Within HSE06, BaFeHO2 (P4/mmm) (parallel spin configuration) is found to have a maximum site-projected spin moment of 4.172 Bohr magnetons.

Ce3Ge2Pt4Si2 (Immm) (at 6 GPa) was studied in MS-B86bl, where its maximum site-projected spin moment equals 0.557 Bohr magnetons.

CoO3Sn (R-3) ([0001] axis strained uniaxially by -2%) was studied in r2SCAN, where its maximum site-projected spin moment equals 2.692 Bohr magnetons, its total energy per atom referenced to zero strain equals 2.736 meV/atom and its uniaxial tensile stress (negative in compression) equals -3.558 GPa.

Within LDA, CdF6Ir (R-3) (remark: doubtful: the smearing may have much effect on the result) is found to have a maximum site-projected spin moment of 0.558 Bohr magnetons.